Computed values

Within HSE06@PBE, w-BN (space group P63mc) is found to have a theoretical VBM–CBM gap of 6.57 eV. As measured, BN (hexagonal, P63/mmc) has a band gap of 6.4 eV (approximate).

Within PBE, Pt5Au3 (space group I4/mmm) is found to have a density of electronic states g(E) within roughly 0.4 eV on either side of the Fermi level of 0.908 states/eV per atom and an ω_max(Γ) of the simulation cell of 175.2 1/cm.

ordered Ca5Zn0.5Cd0.5O6 (space group C2/m) was studied in PBE, where its E_mix (ref. Ca5ZnO6 and Ca5CdO6, both P2/m) equals 1.617 meV/atom.

Within r2SCAN, a (0001)-oriented Pt2Si3 surface (space group P63/mmc) (thickness t = 6.1 Å) is found to have an E_vac − E_F of 4.23 eV.

Within HSEsol, a (110) slab of CsI (~11 Å thick) is found to have a theoretical VBM–CBM gap of 4.38 eV.

Si5CGe4 (space group Imm2) was studied in PBEsol, where its theoretical VBM–CBM gap equals 0.00 eV.

The (001) surface of beta-tin Si (space group I41/amd) (7.9 Å film) was studied in BLYP, where its theoretical VBM–CBM gap equals 0.00 eV. In the lab, bulk Si (diamond-type) shows a band gap of 1.1 eV (indirect).

Within PW91, the (010) surface of alpha-V2O5 (space group Pmmn) (5.8 Å film) (remark: doubtful: it includes the strain energy of another functional's geometry) is found to have a surface energy γ of 0.59 J m-2.

The Ti_V defect in zircon-type YVO4 (on 1 of 6 sublattice sites) was studied in r2SCAN (remark: doubtful: it includes the strain energy of another functional's geometry), where its ΔE_sub equals 1.47 eV.

C substituting for Ge (site 2 of 2) in GeSi6 (space group Cm) (1 in 6) was studied in SCAN (remark: doubtful: the k-points may have missed a band edge, or a crossing of bands), where its theoretical largest energy gap near the Fermi level equals 0.795 eV and its theoretical E_LUMO − E_HOMO equals 0.795 eV.

Within PBEsol, a (110) slab of ScNbGa2 (~8 Å thick) is found to have a density of electronic states g(E) within roughly 0.2 eV on either side of the Fermi level of 0.766 states/eV per atom.

The V_Se[0] defect (site 4 of 4) in Sn3PtSe8 (space group P-3m1) (36-atom cell, μ_i = μ_i(pure element)) was studied in rVV10, where its formation energy equals 0.99 eV.